Simulation summary

At the r2SCAN level, the (Si(Al) + Be(Al)) complex in cubic AlAs (q = 0, point group Cs) shows a mean distance from Be to 4 As neighbours (for the defect's Be, 64-site cell, one k-point) of 2.318 Å, a mean distance from Si to 4 As neighbours (for the defect's Si, 64-site cell, one k-point) of 2.405 Å and a net spin moment of 0 μB.
At the RPBE at r2SCAN's lattice level, the (Be(Ga) + As(Ga)) complex in zinc-blende GaAs (q = +1, point group Cs) shows a mean distance from Be to 4 As neighbours (for the defect's Be, 64-site cell, one k-point) of 2.267 Å.